AsGaSn2 (I-42d) by DFT (PBEsol) → V/N 29 Å^3/atom
Al4Mo (Cm), Ag_Mo center (11-fold site), 1 in 6 by DFT (PBEsol) → energy of substitution 1.2 eV
Mg3ScAlSiO8 (Cm) by HSE06 hybrid DFT → V/N 10 Å^3/atom
Ca2IrZn6 (P-3m1), (0001) surface, 11.9 Å film by DFT (PBEsol) (remark: doubtful) → density of states within about 0.2 eV of the Fermi energy 0.465 states/eV per atom